Calculated properties

W self-diffusion along the coherent interface of W(001) with TiN(001), matched at 1:1 surface cells, rotated by 0°, TiN strained by 5.9% and 5.9% by RPBE (remark: the same calculation in r2SCAN missed its lab check; an idealized interface) -> energy barrier for tungsten-vacancy migration parallel to [010] 2.35 eV, energy barrier for tungsten-vacancy migration parallel to [-100] 2.35 eV, E<sub>m</sub>(W_i) along [010], self-interstitial 1.28 eV, E<sub>m</sub>(W_i) along [-100], self-interstitial 1.28 eV